- zirconium (P6_3/mmc, #194), vacancy-mediated Fe diffusion, on the Zr sublattice, in a pair with one Zr vacancy: r²SCAN μ(Fe) in the lowest-energy state 3.11 Bohr magnetons, defect-induced volume change upon relaxation, lowest-energy state -21.3 Å3, d_min(Fe-Zr) in the lowest-energy configuration 3.06 Å